O6 Sn1 Sr2 Zr1 (#99) by revTPSS (remark: doubtful: it includes the strain energy of another functional's geometry) => relative energy E_rel (reference: Pmm2 structure) -0.27 meV/atom
Ba2 O6 Ti1 Zr1 (#25), started as Pm by rigid-ion Morse (force field) => relative energy E_rel (reference: Pmm2 structure) 0.00 meV/atom
Ta₂O₅ (tantalum pentoxide) (#65) by r²SCAN (remark: doubtful: it includes the strain energy of another functional's geometry) => relative energy E_rel (reference: Pmm2 structure) -28.31 meV/atom
MoRe3 (P63/mmc) by MACE-MPA-0 (machine-learned potential) => relative energy E_rel (reference: Pmm2 structure) -6.84 meV/atom